PET-OMat-S (machine-learned potential) predicts that Zn substituting for Au (next to 5 Au and 6 Cu) in Au6Cu5 in Immm (1 in 18) has an energy of substitution of -0.18 eV.

MACE-MPA-0 (machine-learned potential) gives a neutral Zr_Rh center in Zr2MoRh in Fm-3m, #225 (32 atoms per supercell, pure elements as reference) a formation energy of 2.36 eV.

PET-OMat-S (machine-learned potential) gives Rh7In3 in C2/m, #12 (remark: without LO-TO splitting) a top zone-centre optical mode of 216 cm⁻¹.

vdW-DF3-opt1 predicts that the (11-20) NbMoRuC surface in P-6m2, #187 (4.5 Å thick) has a N(E) within ~0.2 eV of E_F of 0.856 states/eV per atom.

MS1 predicts that the (11-20) surface of LaAuSi in P-6m2 (6.5 Å film) has a N(E) within ~0.2 eV of E_F of 0.580 states/eV per atom.

HSE06+D3(BJ) predicts that a sheet of In8Te2Se3S3 in Cm (1 layer) (remark: doubtful) has an ionization potential of 5.95 eV.

r2SCAN gives N substituting for O (next to 1 Ru) in layered perovskite Sr2RuO4 in I4/mmm (1 in 20) a lattice parameter a of 3.860 Å, a unit-cell parameter c of 12.81 Å, an average distance from the dopant site to its nearest neighbor of 1.795 Å and a ΔV/V (per-atom volumes) of 0.529 %.

MS0 predicts that a Hg_Cu center in stannite Cu2CdSiTe4 (substitution level 1/8) has a computed largest gap near E_F of 0.495 eV and a computed HOMO-LUMO energy gap ΔE_HL of 0.000 eV.

PBEsol gives the (100) Ti4NbGa3 surface in I4/mmm, #139 (4.4 Å thick) an E_vac − E_F of 4.18 eV.

r2SCAN0 gives ordered Ba0.25Sr0.75CdSbBr in Pm, #6 a computed energy gap of 1.79 eV.

r2SCAN gives Se substituting for N (site 1 of 3) in BaHfWN4 in P21/m (1 in 16) a total spin moment m_s of the cell of 0.999 Bohr magnetons and a largest local spin magnetic moment μ_spin of 0.414 Bohr magnetons.

PBEsol+DMFT predicts that the (10-10) Rh2In2Sn surface in P-3m1, #164 (3.8 Å thick) has a largest paramagnetic-state d-shell local moment at long times of 0.054 Bohr magnetons, a largest unscreened (instantaneous) d-shell local moment of 1.138 Bohr magnetons and an effective mass enhancement of 1.095.

HSE06 gives the (110) InNbO4 surface in C2/m, #12 (11.1 Å thick) an ionization potential of 7.99 eV.

r2SCAN predicts that a P_Si center in Ca3SiO in Imma, #74 (substitution level 1/8) (remark: doubtful) has an energy of substitution of -0.93 eV.

PBEsol gives a neutral Ag_In center (next to 3 Ag and 6 In) in Au3Ag3In2 in P3m1, #156 (32 atoms per supercell, pure elements as reference) (remark: doubtful) a formation energy of -0.51 eV.

LDA predicts that TiVNi2SiGe3 in C2/m, #12 (remark: doubtful: it includes the strain energy of another functional's geometry) has a ΔH_f of -0.31 eV per atom.

HSE06 predicts that the (110) surface of Sr2AgZn in P4/mmm (10.9 Å film) (remark: doubtful: it includes the strain energy of another functional's geometry) has a surface energy γ of 0.51 J m⁻².

r2SCAN+rVV10 predicts that a neutral Ar interstitial in Sc2FeAl4Si2 in I4/mmm (36-atom cell, from the pure elements) has a formation energy of 6.52 eV.

mBEEF predicts that a neutral Ti vacancy in Ti2Si3 in P63/mmc (40-atom cell) has a N(E) within ~0.4 eV of E_F of 0.483 states/eV per atom.

LDA predicts that the (010) Ag2Cu3In surface in Cm, #8 (9.1 Å thick) has a N(E) within ~0.2 eV of E_F of 0.389 states/eV per atom.

r2SCAN gives a neutral V_Ge center (site 6 of 11) in ordered Sn0.25Ge0.6875Si0.0625 in P3m1, #156 (48 atoms per supercell, pure elements as reference) a formation energy of 2.69 eV.

vdW-DF3-opt2 gives V3W2Al in P4/mmm, #123 (remark: doubtful: the average over energy may be far from the value at the Fermi level itself, and can even change the other way) a N(E) within ~0.4 eV of E_F of 0.863 states/eV per atom.

PBEsol gives the (010) surface of NbWMo4 in Cmm2 (8.9 Å film) a N(E) within ~0.2 eV of E_F of 0.834 states/eV per atom.

PBEsol predicts that a Hg_Al center in Au7Al3 in P63mc, #186 (substitution level 1/12) has an energy of substitution of 1.07 eV.

HSEsol gives the (010) Mn2Ag2AlS6 surface in C2/m, #12 (10.1 Å thick) (remark: doubtful) a conduction band minimum below the vacuum level of 5.35 eV.

r2SCAN predicts that Cs2AgBiI4Br2 in I4/mmm has a computed energy gap of 1.22 eV.

vdW-DF-C09 gives a neutral Se-on-Mo antisite in NbMoS2Se2 in P-6m2 (24-atom cell, from the pure elements) (remark: doubtful: it includes the strain energy of another functional's geometry) a formation energy of 4.84 eV.

r2SCAN predicts that a neutral V_Ga center (4-fold site) in Ga2NAs in R3m, #160 (28 atoms per supercell, pure elements as reference) has a formation energy of 1.05 eV.

r2SCAN gives the (110) YbB6 surface in Pm-3m, #221 (8.7 Å thick) a surface energy γ of 3.29 J m⁻².

r2SCAN+D4 predicts that ZnO in Pbca has a ΔH_f of -1.63 eV per atom. In the lab, ZnO (P63mc) shows a formation enthalpy of -348 kJ/mol (298 K).

r2SCAN50 predicts that a neutral Rh-on-Se antisite in NaRhSe2 in R-3m (28-atom cell) (remark: doubtful) has a computed largest gap near E_F of 3.678 eV.

r2SCAN gives the (001) LaSbO4 surface in C2/c, #15 (8.2 Å thick) an ionization potential of 5.90 eV.